Computed values

According to r2SCAN+U, NaMnVO4 [Cmcm] has a VB1–VB2 splitting in the spin channel of the VBM of 0.00 eV. At the r2SCAN+U+rVV10 level, Cs2MgMnCl6 [Fm-3m] shows a VB1–VB2 splitting in the spin channel of the VBM of 0.16 eV. At the r2SCAN+U level, MgCrSi2O6 [C2/c] shows a VB1–VB2 splitting in the spin channel of the VBM of 0.00 eV. According to r2SCAN+rVV10, TlCrSnS4 [Pm] has a VB1–VB2 splitting in the spin channel of the VBM of 0.02 eV. At the r2SCAN meta-GGA level, Tl2Ag(CO3)2 [C2/m] shows a VB1–VB2 splitting in the spin channel of the VBM of 0.34 eV. According to r2SCAN+U, LiFe(SeO4)2 [C2/m] has a VB1–VB2 splitting in the spin channel of the VBM of 0.18 eV. According to r2SCAN meta-GGA, Ca2MnGaS5 [Cmc21] has a VB1–VB2 splitting in the spin channel of the VBM of 0.00 eV. According to r2SCAN+rVV10, C18H28MnN6O2S2 [P-1] has a VB1–VB2 splitting in the spin channel of the VBM of 0.74 eV and an energy separation between the spin-up and spin-down valence-band maxima of 1.19 eV. According to r2SCAN+U+rVV10, Fe(SO4)2 [C2/m] has a VB1–VB2 splitting in the spin channel of the VBM of 0.04 eV. According to r2SCAN+U, Na2VO(P2O7) [P4bm] has a VB1–VB2 splitting in the spin channel of the VBM of 1.69 eV. At the r2SCAN meta-GGA level, Ba3SrOs2O9 [P-3m1] shows a VB1–VB2 splitting in the spin channel of the VBM of 0.07 eV. At the r2SCAN meta-GGA level, RaPtCm2O5 [P4/mbm] shows a VB1–VB2 splitting in the spin channel of the VBM of 0.00 eV.